Computed values

Si0.5Ge0.5(100)-(2×1), with one H on each dimer atom, C atom (in C4H12HfO4; bonded to 3 H and O; C-O 1.46 Å) of reacted Hf(OMe)4 (inserted into a surface Ge-Si bond), coverage 0.82 per nm² / HSE06 ΔSCF on r²SCAN+rVV10 geometries (remark: its lab check passed, but had no case like this; one random arrangement of the alloy; other products may be lower; less sure, as electrons probably drifted into a level that the hole pulls down) / BE(C 1s) relative to E_vac of the surface prior to adsorption (single-line experimental calibration) 291.57 eV
pristine monoclinic HfO₂(1̄11), C atom (in C4H12NSi; bonded to 3 H and N; one of 2 alike) of reacted SiMe2(NMe2)2 (split into C4H12NSi (on Hf and O) and C2H6N (on Hf)), adsorbed at a surface density of 0.76 × 10¹⁴ per cm² / PBEsol ΔSCF on r²SCAN+rVV10 geometries (remark: its lab check passed, but had no case like this; other products may be lower) / BE(C 1s) relative to E_vac of the surface prior to adsorption (single-line experimental calibration) 291.23 eV
silanol-terminated SiO₂ (α-cristobalite, (101) face) with 4.9 single ≡Si–OH sites per nm², C atom (in C6H15HfN2; bonded to 3 H and C; 4.1 Å above the adsorbate-free surface's top heavy atom) of the adsorbed product of the step O-Hf(NEtMe)3* → O-Hf(NEtMe)(NMeCHMe)* + HNEtMe (earlier: Hf(NEtMe)4 binds at O-H and loses NEtMe as HNEtMe), adsorbed at a surface density of 0.61 × 10¹⁴ per cm² / HSE06 ΔSCF on r²SCAN+rVV10 geometries (remark: its lab check passed, but had no case like this; the product may have lower forms) / BE(C 1s) relative to E_vac of the surface prior to adsorption (single-line experimental calibration) 289.96 eV
bare NiAl(110), C atom (bonded to 3 H and C; 4.0 Å above the adsorbate-free surface's top heavy atom) of intact adsorbed iPrOH, coverage 1.08 per nm² / r²SCAN ΔSCF on r²SCAN+rVV10 geometries (remark: its lab check passed, but had no case like this; the hole is probably overscreened in this small cell; a charge-transfer final state, so the main line may lie higher) / C 1s core-level binding energy relative to E_F (calibrated against one experimental peak) 286.02 eV
Ir(111), with a quarter layer of O in fcc hollows (2×2), C atom (bonded to 3 F and C) of intact adsorbed CF3COOH, coverage 0.98 per nm² / PBEsol ΔSCF on r²SCAN+rVV10 geometries (remark: its lab check passed, but had no case like this; at best metastable, as a reacted form is lower; a bond of the surface opens) / C 1s core-level binding energy relative to E_F (calibrated against one experimental peak) 290.97 eV
clean (010)-oriented NiSi surface (Pnma convention, b shorter than a and c), C atom (in C2F3O; bonded to O and C, and to Si and Ni of the surface) of reacted CF3COOH (split into OH (on Si) and C2F3O (on Ni and Si)), adsorbed at a surface density of 0.89 × 10¹⁴ per cm² / RPBE ΔSCF on r²SCAN+rVV10 geometries (remark: its lab check passed, but had no case like this; the thin slab distorts; the surface is metastable, as it has a lower form; other products may be lower) / C 1s core-level binding energy relative to E_F (calibrated against one experimental peak) 284.44 eV
NH₂/NH-terminated β-Si₃N₄(0001) with 6.0 NH₂ nm⁻² and 6.0 NH nm⁻², C atom (in C6H23HfN6Ti; bonded to 3 H and N; one of 6 alike) of the adsorbed product of the step Hf-N-H* + Ti(NMe2)4 → Hf-N-Ti(NMe2)3* + HNMe2 (earlier: HfCl4 binds at N-H and loses Cl as HCl, then NH3 replaces the grafted group's Cl with NH2, releasing HCl (three times)), adsorbed at a surface density of 0.67 × 10¹⁴ per cm² / PBEsol ΔSCF on r²SCAN+rVV10 geometries (remark: its lab check passed, but had no case like this; the product may have lower forms) / BE(C 1s) relative to E_vac of the surface prior to adsorption (single-line experimental calibration) 288.98 eV
bare RuAl(110), C atom (bonded to 3 H and C; C-C 1.52 Å) of intact adsorbed GaEt3, coverage 1.00 per nm² / r²SCAN ΔSCF on r²SCAN+rVV10 geometries (remark: its lab check passed, but had no case like this; partly dissociated, with a bond stretched by over 18%; at best metastable, as a reacted form is lower) / C 1s core-level binding energy relative to E_F (calibrated against one experimental peak) 284.41 eV
Mo(110) with one threefold-site O atom per two top-layer Mo atoms (2×1 periodicity), C atom (in C4H10AlO; bonded to 3 H and C; one of 2 alike) of reacted AlMe2(OiPr) (split into C4H10AlO (on Mo and O) and CH3 (on Mo)), adsorbed at a surface density of 0.89 × 10¹⁴ per cm² / RPBE ΔSCF on r²SCAN+rVV10 geometries (remark: its lab check passed, but had no case like this; other products may be lower; the hole is probably overscreened in this small cell) / C 1s core-level binding energy relative to E_F (calibrated against one experimental peak) 285.25 eV
H-covered Si(100)-p(2×1) with all dimers doubly occupied (one H per dimer Si), C atom (in C3H7Cl2Si; bonded to 2 H and 2 C) of the adsorbed product of the step Si-H* + Si(nPr)Cl3 → Si-Si(nPr)Cl2* + HCl, adsorbed at a surface density of 0.85 × 10¹⁴ per cm² / r²SCAN ΔSCF on r²SCAN+rVV10 geometries (remark: its lab check passed, but had no case like this; the product may have lower forms) / BE(C 1s) relative to E_vac of the surface prior to adsorption (single-line experimental calibration) 289.50 eV
InGaZnO₄ (amorphous, 6.9 surface OH per nm²), C atom (bonded to 3 H and N; one of 8 alike) of intact adsorbed Ti(NMe2)4, adsorbed at a surface density of 0.86 × 10¹⁴ per cm² / r²SCAN ΔSCF on r²SCAN+rVV10 geometries (remark: its lab check passed, but had no case like this; one small patch, and a learned potential made the glass; the surface is metastable, as it has a lower form) / BE(C 1s) relative to E_vac of the surface prior to adsorption (single-line experimental calibration) 290.45 eV
adsorbate-free W(110), C atom (in C3H9Si; bonded to 3 H and Si) of reacted SiMe3Cl (split into C3H9Si (on W) and Cl (on W)), adsorbed at a surface density of 0.88 × 10¹⁴ per cm² / RPBE ΔSCF on r²SCAN+rVV10 geometries (remark: its lab check passed, but had no case like this; other products may be lower) / C 1s core-level binding energy relative to E_F (calibrated against one experimental peak) 283.81 eV